{"compound": "SiH3N(CH3)2 adsorbed on the Mo(321) surface", "method": "rev-vdW-DF2", "remark": "some starts fell apart, so it may be short-lived", "shortest N–Mo bond length between adsorbate and surface [Å]": 2.33, "shortest Si–Mo bond length between adsorbate and surface [Å]": 2.48, "shortest H–Mo bond length between adsorbate and surface [Å]": 1.84, "C–N bond distance in the adsorbate [Å]": 1.48, "N–Si bond distance in the adsorbate [Å]": 1.90, "largest Si-H bond length inside the adsorbate [Å]": 1.77}